crystal, symmetry, theory, remark, result
Nb3CSe3, "P21/m, no. 11", r²SCAN, -, heat of formation -0.9 eV per atom
Ag4CoF7, "P-1, no. 2", HSE, -, calculated lowest direct bandgap 1.69 eV
Ca2Pd3AuSb4, P-4m2, r²SCAN, -, electron occupation of the 5p subshell per antimony atom 3.7; occupied Sb 5p band center relative to the Fermi level -3.50 eV
SrCaMnS3, "Cmcm, no. 63", r²SCAN, -, energy above hull (E_hull) 68 meV atom⁻¹; crystal binding energy relative to isolated atoms 4.61 eV per atom; density 3.24 g cm⁻³
Rb3CuNi2F9, C2/m, r2SCAN+U, -, m_e* 4.40 m0
Co2Ni5Pt5, "C2/m, no. 12", r²SCAN, -, Co atomic magnetic moment μ(Co) 2.18 μB
Sc6AuP2Se3, "C2/m, no. 12", r²SCAN, -, principal component of the electric field gradient at the phosphorus site 0.29 ×10²¹ V/m²; quadrupole asymmetry parameter for phosphorus 0.67
Y5GaS4, I4/m, r²SCAN, -, width of the energy range where the principal components of Re ε differ in sign 0.00 eV; mean imaginary dielectric constant ε₂ due to interband transitions at wavelengths of 800 to 2500 nm 14
BaPdGeSi2, I4mm, r²SCAN, -, bare conduction-electron plasma energy E_p 4.90 eV; lowest bare plasma energy over all polarisations 3.52 eV; lowest plasmon energy 12.60 eV; percentage of solar radiation absorbed by an opaque slab 42 %; fraction of daylight transmitted by a 10-nm-thick film 29 %; width of the energy range where the principal components of Re ε differ in sign 0.00 eV
Zr2Fe3Ge, "P63/mmc, no. 194", r2SCAN+SOC, -, spin contribution to the magnetization 0.59 T
C4H10ClNO, "P-1, no. 2", r2SCAN+rVV10, -, bulk-to-shear modulus ratio 2.39; v_l 4.04 km s⁻¹; shear wave velocity 2.10 km s⁻¹; mean sound velocity v_m 2.35 km s⁻¹; Debye temp. 339 K; amorphous limit of the lattice thermal conductivity 1.1 W/(m·K)
Mg2Rh4GaGe, "P4/mmm, no. 123", r²SCAN, "metallic, and in good metals electrons carry most of the heat", bulk-to-shear modulus ratio 1.93; v_l 5.79 km s⁻¹; shear wave velocity 3.21 km s⁻¹; mean sound velocity v_m 3.58 km s⁻¹; Debye temp. 443 K; amorphous limit of the lattice thermal conductivity 1.2 W/(m·K)
SrPt2O4, "P-1, no. 2", r²SCAN, -, plasma frequency 2.50 eV; Fermi velocity v_F (rms) 4.38 ×10⁵ m/s; electrical resistivity times electron MFP 53.5 ×10⁻¹⁶ Ω m²; minimum plasma frequency 0.41 eV; ħω_p (max) 4.29 eV; resistivity–mean free path product along the best axis 20.5 ×10⁻¹⁶ Ω m²
C8H14O4, "P21/c, no. 14", r2SCAN+rVV10, -, energy above hull (E_hull) 88 meV atom⁻¹; crystal binding energy relative to isolated atoms 4.55 eV per atom; density 1.41 g cm⁻³
C18H10Cl2N2O4, "P21/c, no. 14", r2SCAN+rVV10, -, electron effective mass along the b axis 2.0 m0
BaZnAl, Cmcm, r2SCAN+rVV10, -, electron occupation of the 5p subshell per barium atom 6.0; occupied Ba 5p band center relative to the Fermi level -14.11 eV; electron occupation of the 3d subshell per zinc atom 10; occupied Zn 3d band center relative to the Fermi level -7.42 eV; electron occupation of the 3p subshell per aluminum atom 2.9; occupied Al 3p band center relative to the Fermi level -2.84 eV
CsNiI3, "P63/mmc, no. 194", HSE, -, magnitude of the largest Ni magnetic moment within atomic spheres 1.56 μB
Li5CoF8, "Cmmm, no. 65", r2SCAN+U, -, heat of formation -2.9 eV per atom
Co4Rh5, "I4/mmm, no. 139", r²SCAN, -, volume-normalized absorption cross section of a small nanosphere in water (400–700 nm) 10 μm²/μm³; volume-normalized absorption cross section of a small nanosphere in water (700–1350 nm) 2.4 μm²/μm³
Nd5Fe2B6, "R-3m, no. 166", r²SCAN, -, Néel temperature excluding 4f moments 103 K; MFA critical temperature neglecting the 4f magnetic moments 235 K; Curie-Weiss temperature Θ_CW (4f moments not included) -106 K; bandwidth of spin-wave excitations 173 meV; spin-wave velocity v_sw (maximum) 65 km s⁻¹; lowest spin-wave speed c_min 18 km s⁻¹
Na2CrPa2Se6, "P-1, no. 2", r2SCAN+rVV10 shifted to the HSE06 gap, -, zero-frequency electronic refractive index 2.38; clamped-ion dielectric permittivity ε(∞) 5.64; index of refraction n for 589 nm light 2.41; optical anisotropy Δn in the long-wavelength limit 0.311; optical anisotropy Δn (589 nm) 0.407; direct-transition absorption onset at α = 1 × 10⁴ cm⁻¹ 1.98 eV
TiFe4Cu, "F-43m, no. 216", r²SCAN, -, heat of formation 0.0 eV per atom
Ag3NpI2Br6, C2/m, r2SCAN+U, -, volume 32 Å³/atom
Fr2NaMo3F12, "R-3m, no. 166", r2SCAN+U shifted to the HSE06 gap, -, index of refraction at 589 nm for light polarized perpendicular to the c-axis 1.56; n_c(589 nm) 1.59